- rhombohedral PdSrF6 (R-3, rhombohedral), neutral V_Sr center, supercell of 32 atoms: r²SCAN net spin moment of the cell 2 μB, largest spin moment on one atom 0.264 μB
- Ga2Mg2S2Se3, Cl_S center in a sheet, Cl doping level: 12.5%: r²SCAN (remark: doubtful) net spin moment of the cell 0.000 μB, largest spin moment on one atom 0.000 μB
- M-type gadolinium orthotantalate (C2/c, monoclinic), Ti_Ta center, 1 in every 4 substituted: r²SCAN net spin moment of the cell 27 μB, largest spin moment on one atom 6.925 μB
- CoC4N2H8O4 (C2/m), neutral C vacancy (3-fold site), 38-atom cell: rVV10 net spin moment of the cell 6 μB, largest spin moment on one atom 2.483 μB
- high-pressure clinoenstatite (magnesium metasilicate) (C2/c, monoclinic), Ag_Si center, 1 in every 8 substituted: r2SCAN+rVV10 net spin moment of the cell 1 μB, largest spin moment on one atom 0.641 μB
- trigonal VTa2O6 (P-31m, trigonal), neutral vanadium self-interstitial, supercell of 27 atoms: TM (remark: doubtful: the cell isn't fully relaxed) net spin moment of the cell 9.854 μB, largest spin moment on one atom 2.257 μB
- ilmenite-type VCuO3 (R-3, rhombohedral), Ta_Cu center, 1 in every 8 substituted: r²SCAN net spin moment of the cell 4 μB, largest spin moment on one atom 0.817 μB
- trigonal Cd7MgO8 (P3m1, trigonal), Cu_Cd center (site 1 of 3), Cu doping level: 14.3%: LDA+U net spin moment of the cell 1.025 μB, largest spin moment on one atom 0.711 μB
- eulytite (bismuth orthosilicate), Cd_Bi center, 1 in every 8 substituted: r2SCAN+D3(BJ) net spin moment of the cell 1 μB, largest spin moment on one atom 0.069 μB
- triclinic W2La2O9 (P-1, triclinic), K_W center (5-fold site), 1 in every 4 substituted: r²SCAN net spin moment of the cell 5 μB, largest spin moment on one atom 1.084 μB
- cubic antiperovskite Ca3GeO (Pm-3m, cubic), C_O center, 1 in every 8 substituted: GGA-PBEsol (remark: doubtful: the moment doesn't fit the electron count, so bands are partly filled on this k-mesh) net spin moment of the cell 1.244 μB, largest spin moment on one atom 0.131 μB
- rhombohedral FeLa2LiO6 (R-3, rhombohedral), Se_Fe center, 1 in every 4 substituted: GGA-PBEsol (remark: not the ground state) net spin moment of the cell 8 μB, largest spin moment on one atom 2.040 μB